Calculated properties

Crystal  Symmetry  Case  Theory  Remark  Result
Ga dangling bond with three N back-bonds plus an added O atom near the interface between Si3N4 and the polar faces of Al0.25Ga0.75N  -  0.6 Å into the Al0.25Ga0.75N from interface 1, the metal face, (0001), of Al0.25Ga0.75N against Si3N4  DFT-r2SCAN  one site in one model; shallow levels aren't counted; a lower structure may be missing; the passivant also bonds to other atoms  stable charge state q for EF anywhere in the Al0.25Ga0.75N band gap -1 e
gaseous AlH2I  -  name: dihydridoiodoaluminium  binary-encounter-Bethe (BEB) theory on G0W0 levels//ωB97X-D3(BJ)  not checked against measurements  total cross section for ionization by electron impact at 12 eV 0.800 Å²; total cross section for ionization by electron impact at 15 eV 2.70 Å²; total cross section for ionization by electron impact at 20 eV 5.38 Å²; total cross section for ionization by electron impact at 30 eV 8.30 Å²; total cross section for ionization by electron impact at 50 eV 9.68 Å²; total cross section for ionization by electron impact at 70 eV 9.42 Å²
gaseous MoBr(CO)2  -  name: bromodicarbonylmolybdenum  G0W0@ωB97X-D3(BJ)//ωB97X-D3(BJ)  not checked against measurements; a ground state's spin is unsure  negative of the energy of occupied level 7 relative to vacuum, counted from the highest, degenerate levels grouped 11.5 eV; negative of the energy of occupied level 8 relative to vacuum, counted from the highest, degenerate levels grouped 11.7 eV; negative of the energy of occupied level 9 relative to vacuum, counted from the highest, degenerate levels grouped 15.2 eV; negative of the energy of occupied level 10 relative to vacuum, counted from the highest, degenerate levels grouped 15.6 eV; negative of the energy of occupied level 11 relative to vacuum, counted from the highest, degenerate levels grouped 16.0 eV; negative of the energy of occupied level 12 relative to vacuum, counted from the highest, degenerate levels grouped 16.5 eV
unmodified niobium (110)  -  ordered monolayer of the phosphonic acid C12H27O3P (R-PO(OH)2 → RPO3H* + ½ H2, R = dodecyl), 4.34 molecules per nm², 1 per cell  optB88-vdW on rev-vdW-DF2 geometries  this kind of calculation missed its lab check; such changes were mostly too negative; noisy by about 0.05 eV  work function difference (coated minus uncoated) -2.29 eV
amorphous 10:1:1 indium-gallium-zinc oxide  -  In atom (bonded to 5 O; 3.16 Å from the defect) at an O vacancy holding one H (charge -1; as H on metal; the missing O was bonded to 4 In; nearest metals In at 2.0 Å, In at 2.5 Å, In at 2.5 Å, Ga at 2.7 Å and In at 3.2 Å)  DFT-r2SCAN  such values missed their lab check, which had only other elements; a learned potential made the glass; it may ionize in a larger cell; metals trap two of the electrons, and in HSE06 such forms are almost never as stable as charge +1; includes a lasting rearrangement of the glass  ¹¹⁵In nuclear quadrupole coupling constant (C_Q) 323 MHz; electric-field-gradient (EFG) asymmetry η 0.54
niobium-doped GeO2 in the rutile (P42/mnm) structure (Nb on 4.17% of Ge sites, 1.5×10²¹ Nb atoms per cm³)  -  periodic array of neutral dopants, at the undoped r2SCAN lattice, no spin-orbit coupling  HSE06 on r2SCAN geometries  not checked against measurements  average energy of the lowest minority-spin Nb d-like level in the conduction band referenced to the VBM 5.61 eV; bottom of the lowest Nb d level in the minority-spin channel of the conduction band, relative to the valence band maximum 5.49 eV; top of the lowest minority-spin Nb d level in the conduction band above the valence band edge 5.67 eV; occupancy of the lowest-energy minority-spin Nb d-like state in the CB 0.0 %; niobium share of the lowest minority-spin Nb d band in the conduction band 66 %
bare Ni(111)  -  ordered monolayer of the alcohol C4H10O (R-OH → RO* + ½ H2, R = butyl), 3.85 molecules per nm², 1 per cell  optB88-vdW on rev-vdW-DF2 geometries  not checked against measurements  ΔE_rxn per molecule (vs uncoated surface + gas, negative if favourable) -0.98 eV
gaseous YPhCl2⁻  -  doublet, rearranged, anion of: dichloro(phenyl)yttrium  ωB97X-D3(BJ)  -  d_min(Y–C) 2.385 angstrom; d_min(Y–Cl) 2.513 angstrom
wurtzite gallium mononitride  #186  manganese-nitrogen pair (Mn_Ga–N_i), charge -1, spin 2, about Cs symmetry, nucleus: Mn with 5 N at 1.92 to 2.12 Å, part of the defect and with the most spin  DD-PBE0 on HSE06 geometries  transition-metal guests' couplings missed their lab check; the orbital term is left out, and may be large  isotropic ⁵⁵Mn HFC a_iso -103 MHz; ⁵⁵Mn dipolar HFC constant (A∥ − A_iso)/2 21.9 MHz
sinoite (disilicon dinitride oxide)  -  silicon-site titanium (Ti_Si), net spin 0 μB at charge 0 and 1 μB at charge -1  DFT-r2SCAN  such values missed their lab check  luminescence band width at 0 K for capture of an electron by the defect with charge 0 0.57 eV; emission FWHM at 0 K for hole capture in charge state -1 0.58 eV
β-ZrF4(100) with one added ZrF4 unit  -  ligand transfer F* + Sn(acac)2 → acac* + SnF(acac), which hands acac to the added Zr atom (originally bonded to 6 F), 1.54 nm² cell  ωB97M-V//r2SCAN+rVV10  not checked against measurements; the product has a lower form  ΔE (separated reactants → separated products) -0.16 eV
zinc-blende ZnSe  -  zinc-site tin (Sn_Zn), net spin 1 μB at charge +1 and 0 μB at charge 0  DFT-HSE06  -  mass-weighted displacement ΔQ between charge states +1 and 0 3.04 amu^½ Å; max. atomic displacement, +1/0 0.15 angstrom
reduced-density amorphous InGaZnO4 (ρ = 5.24 g cm⁻³)  -  Zn atom (neighbours O at 1.91, 1.95 and 2.13 Å; H at 1.68 Å; nearest metal Zn at 2.85 Å; 1.68 Å from the defect) at an O vacancy holding one H (charge 0; as H on metal; the missing O was bonded to 1 In and 2 Zn; nearest metals Zn at 1.6 Å, Zn at 2.0 Å, In at 2.1 Å, Zn at 3.8 Å and In at 4.0 Å)  HSE06 on r2SCAN geometries  not checked against measurements; a learned potential made the glass; it may ionize in a larger cell; the isotropic part lacks core polarization; this form is never the stable one in HSE06  a_iso(⁶⁷Zn) 83.1 MHz; zinc-67 principal hyperfine parameter A of smallest magnitude 79.2 MHz; principal ⁶⁷Zn hyperfine coupling constant of intermediate magnitude 79.9 MHz; principal ⁶⁷Zn HFCC (largest in magnitude) 90.3 MHz
gaseous B(OH)2  -  name: dihydroxoboron  binary-encounter-Bethe (BEB) theory on G0W0 levels//ωB97X-D3(BJ)  not checked against measurements  Maxwellian EII rate coefficient at kT_e = 2 eV 1.6e-16 m³/s; Maxwellian EII rate coefficient at kT_e = 3 eV 1.1e-15 m³/s; Maxwellian EII rate coefficient at kT_e = 5 eV 6.7e-15 m³/s; Maxwellian EII rate coefficient at kT_e = 10 eV 3.5e-14 m³/s
unsupported 6-cation-layer ZrO2 (001) slab cleaved from the monoclinic P21/c phase  -  2×1 cell, bare, doped with 1 Al for Zr and 1 interstitial H per 54 Å² cell, dopants in the second cation layer  one-shot HSE06 on r2SCAN+rVV10 orbitals and geometries  not checked against measurements  Al dopant formation energy with α-Al2O3 and H2O as sources and monoclinic ZrO2 as sink 0.113 eV per Al
cubic yttrium oxide  Ia$\bar{3}$, cubic  manganese atom occupying an yttrium lattice site, charge +1, spin 3/2, on the Y site with 6 O at a mean 2.28 Å, about S6 symmetry, nucleus: Mn with 6 O at 1.99 to 2.00 Å, part of the defect and with the most spin  DD-PBE0 on HSE06 geometries  -  atomic spin population (Voronoi partitioning) 3.200 electrons